First-principles data

Calculations on Hf₂ZrS₄Te₂ (P3m1) with HSE06+D3(BJ) yield a density of states within about 0.4 eV of the Fermi energy of 0.148 states/eV per atom.